Simulation summary

V₂Nb₃TaC₆ in C2/m, neutral interstitial C, vs. pure elements, 36 atoms/cell by r2SCAN (remark: doubtful: it includes the strain energy of another functional's geometry) -> energy of formation 3.7 eV
Ga₅InP₆ in P3m1, Al replacing Ga (site 3 of 5), substituted fraction x = 1/15 by r2SCAN -> theoretical maximum gap around the Fermi energy 1.319 eV, theoretical E_gap (HOMO-LUMO) 1.319 eV
(001) Bi₂Ni surface in C2/m, 5.5 Å thick film by LDA -> electronic density of states near the Fermi level (within about 0.2 eV) 0.532 states/eV per atom
Si₂CGe in Pmm2, neutral Si monovacancy (next to 4 Ge), vs. pure elements, 32 atoms/cell by PET-OMat-S (machine-learned potential) -> energy of formation 0.3 eV